## an isolated pair of neutral K and Os atoms, lowest electronic state found, relative to the separate atoms
scalar-relativistic LDA results
remark: not checked against measurements; lacks spin-orbit coupling, which matters here
pair interaction energy at an interatomic distance of 1 Å: 136.5 eV
pair interaction energy at an interatomic distance of 1.1 Å: 85.31 eV
pair interaction energy at an interatomic distance of 1.2 Å: 53.79 eV
pair interaction energy at an interatomic distance of 1.3 Å: 33.83 eV
pair interaction energy at an interatomic distance of 1.4 Å: 21.03 eV
pair interaction energy at an interatomic distance of 1.5 Å: 12.38 eV

## free-standing rs-GaN(100) (bulk space group Fm-3m, thickness of 5 cation layers), before adsorption
r2SCAN+rVV10 results
remark: not checked against measurements
surface energy γ (mean of both faces): 1.40 J/m^2
E_rel (ref. bulk WZ, P63mc): 1178.4 meV per cation
energy of the crystal that it was cut from relative to the bulk wurtzite (P63mc) phase: 867.8 meV per cation
size of the vacuum-level shift from one face to the other: 0.01 eV

## F atom loss from gaseous HfF2(OH) to form HfF(OH)
B2GP-PLYP-D3(BJ)//ωB97X-D3(BJ) results
remark: not checked against measurements
bond cleavage energy at 0 K: 6.66 eV

## Si–Si bond scission by HF2⁻ in water for the silicon model cluster Si(OH)3–SiH3, 3 additional explicit H₂O, etchant at 1 mol L⁻¹, alternative pathway (associative) rather than the lowest found
r2SCAN-D4/SMD//B3LYP-D4 results
remark: this method missed its lab check
Δ‡G at 25 °C (greatest increase from the reactants or any preceding local minimum): 52.4 kJ/mol